{"formula": "GeHf5N8", "sg": "No. 6", "xc": "PET-MAD-S 1.6 (machine-learned potential)", "bulk modulus B0 [GPa]": 119}